Calculations on KRuBi$_{2}$O$_{6}$ (R3, #146) with DFT-LDA yield a DOS within ~0.2 eV of E$_{F}$ of 0.555 states/eV per atom, a degree of spin polarisation around E$_{F}$ of -20.38 % and a highest spin magnetic moment among all atomic sites of 0.388 Bohr magnetons.